DFT results

optB88-vdW//rev-vdW-DF2 predicts that CH3NCH2 adsorbed on the Si-terminated Mo3Si(110) surface (remark: the same calculation in rev-vdW-DF2 missed its lab check on binding energies) has a harmonic Gibbs free energy of adsorption at 10 Pa and 200 °C of -0.27 eV, a harmonic Gibbs free energy of adsorption at 10 Pa and 300 °C of 0.01 eV and a harmonic Gibbs free energy of adsorption at 10 Pa and 400 °C of 0.29 eV.

optB88-vdW//rev-vdW-DF2 predicts that AlH(N(CH3)2)2 adsorbed on Al-terminated γ-TiAl(110) (remark: the same calculation in rev-vdW-DF2 missed its lab check on binding energies) has a harmonic Gibbs free energy of adsorption at 10 Pa and 200 °C of -1.29 eV, a harmonic Gibbs free energy of adsorption at 10 Pa and 300 °C of -0.98 eV and a harmonic Gibbs free energy of adsorption at 10 Pa and 400 °C of -0.66 eV.

optB88-vdW//rev-vdW-DF2 predicts that Ni-terminated δ-Ni2Si(100) (axes b < a < c) with adsorbed cyclo[C(CCH2)CHCHCHCH] (remark: the same calculation in rev-vdW-DF2 missed its lab check on binding energies) has a harmonic Gibbs free energy of adsorption at 10 Pa and 200 °C of -1.33 eV, a harmonic Gibbs free energy of adsorption at 10 Pa and 300 °C of -1.02 eV and a harmonic Gibbs free energy of adsorption at 10 Pa and 400 °C of -0.72 eV.

RPBE//rev-vdW-DF2 predicts that NO adsorbed on Ru(0001) (remark: the same calculation in rev-vdW-DF2 missed its lab check on binding energies) has a harmonic Gibbs free energy of adsorption at 10 Pa and 200 °C of -0.95 eV, a harmonic Gibbs free energy of adsorption at 10 Pa and 300 °C of -0.70 eV and a harmonic Gibbs free energy of adsorption at 10 Pa and 400 °C of -0.46 eV.

r2SCAN+rVV10//rev-vdW-DF2 predicts that the AlF/Mo(110) adsorption system (remark: the same calculation in rev-vdW-DF2 missed its lab check on binding energies) has a harmonic Gibbs free energy of adsorption at 10 Pa and 200 °C of -1.89 eV, a harmonic Gibbs free energy of adsorption at 10 Pa and 300 °C of -1.66 eV and a harmonic Gibbs free energy of adsorption at 10 Pa and 400 °C of -1.44 eV.

r2SCAN+rVV10//rev-vdW-DF2 gives SiF3N(CH3)2 adsorbed on Si-terminated TaSi2(10-12) (remark: the same calculation in rev-vdW-DF2 missed its lab check on binding energies) a harmonic Gibbs free energy of adsorption at 10 Pa and 200 °C of 0.69 eV, a harmonic Gibbs free energy of adsorption at 10 Pa and 300 °C of 0.96 eV and a harmonic Gibbs free energy of adsorption at 10 Pa and 400 °C of 1.22 eV.

RPBE//rev-vdW-DF2 gives AlH(CH3)Cl adsorbed on the Al-terminated Al3Ta(110) surface (remark: the same calculation in rev-vdW-DF2 missed its lab check on binding energies) a harmonic Gibbs free energy of adsorption at 10 Pa and 200 °C of 0.02 eV, a harmonic Gibbs free energy of adsorption at 10 Pa and 300 °C of 0.29 eV and a harmonic Gibbs free energy of adsorption at 10 Pa and 400 °C of 0.56 eV.

r2SCAN+rVV10//rev-vdW-DF2 predicts that NiCp(NO) adsorbed on Ni/Si-terminated NiSi(010) (axes b < a < c) (remark: the same calculation in rev-vdW-DF2 missed its lab check on binding energies) has a harmonic Gibbs free energy of adsorption at 10 Pa and 200 °C of -2.00 eV, a harmonic Gibbs free energy of adsorption at 10 Pa and 300 °C of -1.73 eV and a harmonic Gibbs free energy of adsorption at 10 Pa and 400 °C of -1.46 eV.

r2SCAN+rVV10//rev-vdW-DF2 gives CoCp(CO)2 adsorbed on Al/Co-terminated CoAl(110) (remark: the same calculation in rev-vdW-DF2 missed its lab check on binding energies; the program warned about an electronic state; the slab's lower magnetic state isn't used) a harmonic Gibbs free energy of adsorption at 10 Pa and 200 °C of -1.79 eV, a harmonic Gibbs free energy of adsorption at 10 Pa and 300 °C of -1.49 eV and a harmonic Gibbs free energy of adsorption at 10 Pa and 400 °C of -1.20 eV.

r2SCAN+rVV10//rev-vdW-DF2 predicts that CH3CCH adsorbed on Si-terminated IrSi(011) (axes b < a < c) (remark: the same calculation in rev-vdW-DF2 missed its lab check on binding energies) has a harmonic Gibbs free energy of adsorption at 10 Pa and 200 °C of -1.18 eV, a harmonic Gibbs free energy of adsorption at 10 Pa and 300 °C of -0.90 eV and a harmonic Gibbs free energy of adsorption at 10 Pa and 400 °C of -0.63 eV.

optB88-vdW//rev-vdW-DF2 predicts that the SiClF3 adsorbate on a Si/Ti-terminated (131) slab of C54-type TiSi2 (bulk axes a < b < c) (remark: the same calculation in rev-vdW-DF2 missed its lab check on binding energies) has a harmonic Gibbs free energy of adsorption at 10 Pa and 200 °C of 0.51 eV, a harmonic Gibbs free energy of adsorption at 10 Pa and 300 °C of 0.75 eV and a harmonic Gibbs free energy of adsorption at 10 Pa and 400 °C of 0.98 eV.

optB88-vdW//rev-vdW-DF2 predicts that HI on the Sc/Si-terminated ScSi(010) surface (c < a < b setting) (remark: the same calculation in rev-vdW-DF2 missed its lab check on binding energies) has a harmonic Gibbs free energy of adsorption at 10 Pa and 200 °C of 0.33 eV, a harmonic Gibbs free energy of adsorption at 10 Pa and 300 °C of 0.55 eV and a harmonic Gibbs free energy of adsorption at 10 Pa and 400 °C of 0.76 eV.

rev-vdW-DF2 gives adsorbed AlH2(CH3) on Al/Ir-terminated IrAl(110) (remark: this method missed its lab check on binding energies; a bond is so stretched that an adsorbate may be little more than its pieces) a harmonic Gibbs free energy of adsorption at 10 Pa and 200 °C of -2.54 eV, a harmonic Gibbs free energy of adsorption at 10 Pa and 300 °C of -2.29 eV and a harmonic Gibbs free energy of adsorption at 10 Pa and 400 °C of -2.05 eV.

r2SCAN+rVV10//rev-vdW-DF2 gives WF3 adsorbed on Si-terminated t-WSi2(112) (remark: the same calculation in rev-vdW-DF2 missed its lab check on binding energies; some starts fell apart, so it may be short-lived) a harmonic Gibbs free energy of adsorption at 10 Pa and 200 °C of -2.62 eV, a harmonic Gibbs free energy of adsorption at 10 Pa and 300 °C of -2.33 eV and a harmonic Gibbs free energy of adsorption at 10 Pa and 400 °C of -2.04 eV.

optB88-vdW//rev-vdW-DF2 predicts that CHCCHCCF2 adsorbed on Al-terminated theta-CuAl2(001) (remark: the same calculation in rev-vdW-DF2 missed its lab check on binding energies) has a harmonic Gibbs free energy of adsorption at 10 Pa and 200 °C of -2.44 eV, a harmonic Gibbs free energy of adsorption at 10 Pa and 300 °C of -2.12 eV and a harmonic Gibbs free energy of adsorption at 10 Pa and 400 °C of -1.80 eV.

r2SCAN+rVV10//rev-vdW-DF2 predicts that adsorbed CH3CH(CH3)NC(CH3)NC(CH3)CH3 on Co/Si-terminated CoSi(100) (remark: the same calculation in rev-vdW-DF2 missed its lab check on binding energies; the slab's lower magnetic state isn't used) has a harmonic Gibbs free energy of adsorption at 10 Pa and 200 °C of -1.33 eV, a harmonic Gibbs free energy of adsorption at 10 Pa and 300 °C of -0.99 eV and a harmonic Gibbs free energy of adsorption at 10 Pa and 400 °C of -0.64 eV.

RPBE//rev-vdW-DF2 predicts that the CH2CO/Rh(211) adsorption system (remark: the same calculation in rev-vdW-DF2 missed its lab check on binding energies) has a harmonic Gibbs free energy of adsorption at 10 Pa and 200 °C of 0.46 eV, a harmonic Gibbs free energy of adsorption at 10 Pa and 300 °C of 0.74 eV and a harmonic Gibbs free energy of adsorption at 10 Pa and 400 °C of 1.02 eV.

r2SCAN+rVV10//rev-vdW-DF2 predicts that SiCl4 adsorbed on Si-terminated t-MoSi2(112) (remark: the same calculation in rev-vdW-DF2 missed its lab check on binding energies) has a harmonic Gibbs free energy of adsorption at 10 Pa and 200 °C of 0.75 eV, a harmonic Gibbs free energy of adsorption at 10 Pa and 300 °C of 0.98 eV and a harmonic Gibbs free energy of adsorption at 10 Pa and 400 °C of 1.21 eV.

rev-vdW-DF2 gives the CH3CHNCH3/Cu(111) adsorption system (remark: this method missed its lab check on binding energies) a harmonic Gibbs free energy of adsorption at 10 Pa and 200 °C of 0.50 eV, a harmonic Gibbs free energy of adsorption at 10 Pa and 300 °C of 0.74 eV and a harmonic Gibbs free energy of adsorption at 10 Pa and 400 °C of 0.98 eV.

optB88-vdW//rev-vdW-DF2 predicts that c-CH(CH3)CH2CH2CH2CH2/Ir(111) (remark: the same calculation in rev-vdW-DF2 missed its lab check on binding energies) has a harmonic Gibbs free energy of adsorption at 10 Pa and 200 °C of 0.33 eV, a harmonic Gibbs free energy of adsorption at 10 Pa and 300 °C of 0.59 eV and a harmonic Gibbs free energy of adsorption at 10 Pa and 400 °C of 0.84 eV.

rev-vdW-DF2 predicts that the Mo2N(001) slab (β phase, Mo/N termination) with MoOBr3 adsorbed (remark: this method missed its lab check on binding energies) has a harmonic Gibbs free energy of adsorption at 10 Pa and 200 °C of -4.09 eV, a harmonic Gibbs free energy of adsorption at 10 Pa and 300 °C of -3.77 eV and a harmonic Gibbs free energy of adsorption at 10 Pa and 400 °C of -3.45 eV.

rev-vdW-DF2 gives CO2 adsorbed on the Si-terminated Mo5Si3(110) surface (remark: this method missed its lab check on binding energies) a harmonic Gibbs free energy of adsorption at 10 Pa and 200 °C of 0.54 eV, a harmonic Gibbs free energy of adsorption at 10 Pa and 300 °C of 0.78 eV and a harmonic Gibbs free energy of adsorption at 10 Pa and 400 °C of 1.02 eV.

r2SCAN+rVV10//rev-vdW-DF2 predicts that adsorbed atomic Cl on Si-terminated CoSi2(111) (remark: the same calculation in rev-vdW-DF2 missed its lab check on binding energies) has a harmonic Gibbs free energy of adsorption at 10 Pa and 200 °C of -2.37 eV, a harmonic Gibbs free energy of adsorption at 10 Pa and 300 °C of -2.16 eV and a harmonic Gibbs free energy of adsorption at 10 Pa and 400 °C of -1.95 eV.

r2SCAN+rVV10//rev-vdW-DF2 predicts that adsorbed O2 on Al/Sc-terminated Al3Sc(111) (remark: the same calculation in rev-vdW-DF2 missed its lab check on binding energies; some starts fell apart, so it may be short-lived) has a harmonic Gibbs free energy of adsorption at 10 Pa and 200 °C of -2.44 eV, a harmonic Gibbs free energy of adsorption at 10 Pa and 300 °C of -2.20 eV and a harmonic Gibbs free energy of adsorption at 10 Pa and 400 °C of -1.96 eV.

optB88-vdW//rev-vdW-DF2 gives SiH3Br adsorbed on Si-terminated ZrSi2(021) (axes c < a < b) (remark: the same calculation in rev-vdW-DF2 missed its lab check on binding energies) a harmonic Gibbs free energy of adsorption at 10 Pa and 200 °C of 0.65 eV, a harmonic Gibbs free energy of adsorption at 10 Pa and 300 °C of 0.88 eV and a harmonic Gibbs free energy of adsorption at 10 Pa and 400 °C of 1.12 eV.

optB88-vdW//rev-vdW-DF2 gives SiHI3 adsorbed on the Si-terminated NbSi2(10-12) surface (remark: the same calculation in rev-vdW-DF2 missed its lab check on binding energies; an adsorbate has partly split; some starts fell apart, so it may be short-lived) a harmonic Gibbs free energy of adsorption at 10 Pa and 200 °C of -0.26 eV, a harmonic Gibbs free energy of adsorption at 10 Pa and 300 °C of 0.01 eV and a harmonic Gibbs free energy of adsorption at 10 Pa and 400 °C of 0.27 eV.

r2SCAN+rVV10//rev-vdW-DF2 gives CpH adsorbed on Si-terminated HfSi(210) (axes b < c < a) (remark: the same calculation in rev-vdW-DF2 missed its lab check on binding energies) a harmonic Gibbs free energy of adsorption at 10 Pa and 200 °C of 0.11 eV, a harmonic Gibbs free energy of adsorption at 10 Pa and 300 °C of 0.38 eV and a harmonic Gibbs free energy of adsorption at 10 Pa and 400 °C of 0.65 eV.

r2SCAN+rVV10//rev-vdW-DF2 gives adsorbed C2H4 on Al/Ni-terminated NiAl(110) (remark: the same calculation in rev-vdW-DF2 missed its lab check on binding energies) a harmonic Gibbs free energy of adsorption at 10 Pa and 200 °C of 0.52 eV, a harmonic Gibbs free energy of adsorption at 10 Pa and 300 °C of 0.75 eV and a harmonic Gibbs free energy of adsorption at 10 Pa and 400 °C of 0.98 eV.

optB88-vdW//rev-vdW-DF2 predicts that c-CH2CH2CH2CHCH/W(110) (remark: the same calculation in rev-vdW-DF2 missed its lab check on binding energies) has a harmonic Gibbs free energy of adsorption at 10 Pa and 200 °C of -0.49 eV, a harmonic Gibbs free energy of adsorption at 10 Pa and 300 °C of -0.21 eV and a harmonic Gibbs free energy of adsorption at 10 Pa and 400 °C of 0.07 eV.

rev-vdW-DF2 predicts that cyclo[CH2CH2CH2CH2CH2] adsorbed on Si-terminated PtSi(011) (axes b < a < c) (remark: this method missed its lab check on binding energies) has a harmonic Gibbs free energy of adsorption at 10 Pa and 200 °C of 0.72 eV, a harmonic Gibbs free energy of adsorption at 10 Pa and 300 °C of 0.95 eV and a harmonic Gibbs free energy of adsorption at 10 Pa and 400 °C of 1.18 eV.

RPBE//rev-vdW-DF2 predicts that CH3C(O)CHCCH2 adsorbed on the Si-terminated NiSi2(111) surface (remark: the same calculation in rev-vdW-DF2 missed its lab check on binding energies) has a harmonic Gibbs free energy of adsorption at 10 Pa and 200 °C of 0.06 eV, a harmonic Gibbs free energy of adsorption at 10 Pa and 300 °C of 0.38 eV and a harmonic Gibbs free energy of adsorption at 10 Pa and 400 °C of 0.71 eV.

optB88-vdW//rev-vdW-DF2 predicts that CH3CHO/RuSi(110) (CsCl-type, Ru/Si-terminated) (remark: the same calculation in rev-vdW-DF2 missed its lab check on binding energies) has a harmonic Gibbs free energy of adsorption at 10 Pa and 200 °C of 0.51 eV, a harmonic Gibbs free energy of adsorption at 10 Pa and 300 °C of 0.79 eV and a harmonic Gibbs free energy of adsorption at 10 Pa and 400 °C of 1.06 eV.